{"compound": "3C-SiC", "space_group": "F-43m", "system": "Zn on Si's site, charge -2", "method": "HSE06 (partly with r2SCAN force constants) + T-matrix", "remark": "not checked against measurements; the defect's scattering is probably a little low; a weak resonance can come from the cell's size", "resonant phonon-scattering frequency [THz]": 5.3}
{"compound": "zinc-blende BP", "space_group": "F-43m", "system": "interstitial Si, neutral", "method": "HSE06 (partly with r2SCAN force constants) + T-matrix", "remark": "not checked against measurements; from a small supercell, whose images affect the defect strongly", "resonant phonon-scattering frequency [THz]": 4.9}
{"compound": "diamond (carbon)", "system": "substitutional Li impurity, charge q = 0, 2S = 3", "method": "r2SCAN + T-matrix", "remark": "not checked against measurements; leaves out scattering by the defect's spin or reorientation; rough, as an atom is too loosely held to be harmonic", "resonant phonon-scattering frequency [THz]": 3.0}
{"compound": "AlN (aluminum nitride)", "system": "Au incorporated on the Al sublattice, defect charge +1, spin magnetic moment 3 μ_B", "method": "r2SCAN + T-matrix", "remark": "not checked against measurements; the defect's scattering is probably a little low; a weak resonance can come from the cell's size; leaves out scattering by the defect's spin or reorientation", "resonant phonon-scattering frequency [THz]": 2.3}
{"compound": "MgO", "space_group": "Fm-3m", "system": "In on Mg's site, charge +1", "method": "HSE06 (partly with r2SCAN force constants) + T-matrix", "remark": "not checked against measurements; the defect's scattering is probably a little low; a weak resonance can come from the cell's size", "resonant phonon-scattering frequency [THz]": 4.6}
{"compound": "Si (silicon)", "system": "substitutional Rh impurity, charge state +1", "method": "HSE06 (partly with r2SCAN force constants) + T-matrix", "remark": "not checked against measurements; from a small supercell, whose images affect the defect strongly", "resonant phonon-scattering frequency [THz]": 2.5}
{"compound": "zinc-blende GeSi", "space_group": "F-43m", "system": "Pb on Si's site, ordered model, neutral", "method": "HSE06 (partly with r2SCAN force constants) + T-matrix", "remark": "not checked against measurements; the real, disordered material conducts heat much less well", "resonant phonon-scattering frequency [THz]": 1.7}
{"compound": "β-Si3N4", "space_group": "P63/m", "system": "Ta on Si's site, charge +1", "method": "r2SCAN + T-matrix", "remark": "not checked against measurements; the defect's scattering is probably a little low; a weak resonance can come from the cell's size; this method makes the pure crystal's conductivity far too high", "resonant phonon-scattering frequency [THz]": 2.8}
{"compound": "InAs (indium arsenide)", "system": "Sn incorporated on the As sublattice, charge state -1", "method": "r2SCAN + T-matrix", "remark": "not checked against measurements; the defect's scattering is probably a little low; a weak resonance can come from the cell's size; the host's gap nearly or wholly closes in this functional", "resonant phonon-scattering frequency [THz]": 1.3}
{"compound": "cubic BN (boron nitride)", "space_group": "F-43m, #216", "system": "H at an interstitial site, charge state +1", "method": "PBEsol (partly with r2SCAN force constants) + T-matrix", "remark": "not checked against measurements; the defect's scattering is probably a little low; a weak resonance can come from the cell's size; from a small supercell, whose images affect the defect strongly; rough, as an atom is too loosely held to be harmonic", "resonant phonon-scattering frequency [THz]": 6.7}
{"compound": "InP (indium phosphide)", "system": "Mg incorporated on the In sublattice, charge state -1", "method": "r2SCAN + T-matrix", "remark": "not checked against measurements; the defect's scattering is probably a little low; a weak resonance can come from the cell's size; the change in the bonds probably reaches beyond the atoms calculated", "resonant phonon-scattering frequency [THz]": 3.0}
{"compound": "rhombohedral ZnInGaO4 (indium gallium zinc oxide)", "space_group": "R3m, #160", "system": "O vacancy, ordered structure, O site coordinated by 1 Ga and 3 In, neutral charge state", "method": "r2SCAN + T-matrix", "remark": "not checked against measurements; the real, disordered material conducts heat much less well; a lower structure may have been missed; this charge state may not be the stable one", "resonant phonon-scattering frequency [THz]": 2.1}